According to hybrid DFT (HSE06), Fe on Si's site in 4H-SiC (space group P63mc) (4H polytype, charge 0, spin 2, on the hexagonal site of Si, about Cs symmetry, nucleus: C with 3 Si at 1.85 to 1.86 Å and 1 Fe at 1.98 Å, 1.98 Å from the atom with the most spin) has a smallest-magnitude principal value of the ¹³C hyperfine tensor of 2.22 MHz, a ¹³C hyperfine principal value A_2 (intermediate in magnitude) of 3.81 MHz, a ¹³C hyperfine tensor eigenvalue with the largest absolute value of 15.4 MHz and a core spin-polarisation contribution to the ¹³C Fermi contact term of -3.59 MHz.